Computed values

With DFT-r2SCAN, we obtain for Si substituting for Ga (site 2 of 2) in In2GaN3 in R3 (1 in 8) a lattice constant a of 5.913 Å, a lattice constant c of 16.68 Å, a mean distance from the doped site to its 4 nearest neighbours of 1.803 Å and a change in volume per atom of -0.437 %.
With DFT-r2SCAN, we obtain for Ta5VSn2 in P-4m2 a lattice constant a of 5.263 Å and a lattice constant c of 5.205 Å.
Calculations on Mg substituting for Ti in C54 TiSi2 in Fddd (25% Mg) with DFT-r2SCAN yield a lattice constant a of 4.777 Å, a lattice constant b of 8.362 Å, a lattice constant c of 8.705 Å, a mean distance from the doped site to its 10 nearest neighbours of 2.789 Å and a change in volume per atom of 3.774 %.
With DFT-r2SCAN, we obtain for lithium replacing magnesium (next to 12 Mg) in Mg14CuBi in P-6m2 (1 out of 28) a lattice constant a of 6.296 Å, a lattice constant c of 10.17 Å, a mean distance from the doped site to its 12 nearest neighbours of 3.116 Å and a change in volume per atom of -0.650 %.
Calculations on niobium replacing tungsten (site 2 of 3) in V6W5Mo in C2/m (1 out of 10) with DFT-r2SCAN yield a lattice constant a of 7.506 Å, a lattice constant b of 13.03 Å, a lattice constant c of 4.339 Å, a mean distance from the doped site to its 8 nearest neighbours of 2.688 Å and a change in volume per atom of 0.700 %.
Calculations on titanium replacing tin in δ-AuSn in P6_3/mmc (x_Ti = 12.5%) with DFT-r2SCAN yield a lattice constant a of 4.321 Å, a lattice constant c of 5.580 Å and a change in volume per atom of -2.050 %.
With DFT-r2SCAN, we obtain for Ni6BSi2 in P31m a lattice constant a of 6.074 Å and a lattice constant c of 2.816 Å.
With r²SCAN+D3(BJ), we obtain for BiBr (bismuth monobromide) in P-1 a lattice constant a of 4.246 Å, a lattice constant b of 7.086 Å and a lattice constant c of 19.59 Å.
With DFT-r2SCAN, we obtain for RuRh2Pt in I4/mmm a lattice constant a of 3.822 Å, a lattice constant c of 7.679 Å, a density of 14.86 g/cm³, a mean distance to the nearest neighbour of 2.703 Å and a shortest distance between two atoms of 2.703 Å.
With DFT-r2SCAN, we obtain for Ti2MnIr2CoAl2 in P-4m2 (remark: doubtful) a lattice constant a of 4.242 Å and a lattice constant c of 5.976 Å.
With DFT-PBEsol, we obtain for a thin film exposing the (110) face of Ti2NbRu3 (roughly 9 Å in thickness, corresponding to a {110} face of the cubic parent) a lattice constant a of 4.326 Å, a lattice constant b of 9.327 Å, a mean distance to the nearest neighbour of 2.584 Å and a height between the outermost atoms of 6.781 Å.
With DFT-r2SCAN, we obtain for lithium replacing nickel in δ-Al3Ni2 (1 out of 12) a lattice constant a of 4.012 Å, a lattice constant c of 4.899 Å, a mean distance from the doped site to its 11 nearest neighbours of 2.574 Å and a change in volume per atom of 1.079 %.
Calculations on face-centered cubic iridium with DFT-PBEsol yield a lattice constant a of 3.833 Å. Experiment gives Ir (Fm-3m) a = 3.84 Å (fcc, 298 K).
With DFT-r2SCAN, we obtain for germanium replacing aluminum in ordered ScCu2Ga1.5Al0.5 in P-4m2 (1 out of 4) a lattice constant a of 3.909 Å, a lattice constant c of 10.26 Å, a mean distance from the doped site to its 8 nearest neighbours of 2.608 Å and a change in volume per atom of 0.005 %.
With DFT-r2SCAN, we obtain for silicon replacing aluminum (2-fold site) in RuAl5 in I4/mcm (x_Si = 2.5%) a lattice constant a of 6.401 Å, a lattice constant c of 9.652 Å, a mean distance from the doped site to its 2 nearest neighbours of 2.304 Å and a change in volume per atom of -0.279 %.
Calculations on ruthenium replacing cobalt (site 2 of 2) in Co2Si (dicobalt silicide) in Pnma (1 out of 16) with DFT-PBEsol yield a lattice constant a of 4.819 Å, a lattice constant b of 3.697 Å, a lattice constant c of 7.027 Å, a mean distance from the doped site to its 13 nearest neighbours of 2.543 Å and a change in volume per atom of 1.782 %.